Calculated properties

the aqueous conversion of [Pd(C6H4N3)(H2O)3]⁺ (square planar, singlet, ligand bound by 1 ring N) to [Pd(C6H5N3)(OH)(H2O)2]⁺ (square planar, singlet, ligand bound by 1 ring N, protonated at ring N) (balanced by liquid water; ligand, in any protonation state: benzotriazole) was studied in PBE0-D3(BJ)/SMD//B3LYP-D4 with no outer waters (remark: not checked against measurements), where its standard Gibbs energy change at 25 °C equals -3.5 kJ/mol.

rhombohedral Ni3Se2 in R32 (r2SCAN structure) was studied in r²SCAN with spin–orbit coupling + Boltzmann transport with a constant mean free path (remark: the same calculation in r2SCAN missed its lab check), where its ordinary weak-field Hall coefficient at 295 K (negative if electron-like) (field along a) equals -1.05 ×10⁻¹⁰ m³/C, its ordinary weak-field Hall coefficient at 295 K (negative if electron-like) (field along c) equals -1.30 ×10⁻¹⁰ m³/C and its ordinary weak-field Hall coefficient at 295 K (negative if electron-like) (averaged over directions) equals -1.13 ×10⁻¹⁰ m³/C.

Within r²SCAN-D4//ωB97X-D3(BJ), the gas-phase dissociative ionization e⁻ + SnMe2(OMe) → SnMe2 + OCH3⁺ (rearranged) + 2 e⁻ (remark: not checked against measurements) is found to have a thermochemical threshold energy at 0 K of 9.69 eV.

Within r²SCAN on HSE06 geometries, the As_Si-C_i associate in diamond cubic silicon in Fd-3m (charge 0, spin 1/2, about Cs symmetry, nucleus: Si with 4 Si at 2.35 to 2.36 Å, 3.32 Å from the atom with the most spin, mean of 2 alike) (remark: sensitive to the k-mesh; the isotropic part lacks core polarization) is found to have an isotropic ²⁹Si hyperfine coupling a of -34.3 MHz and an axial ²⁹Si hyperfine coupling b (A∥ = a + 2b) of -4.36 MHz.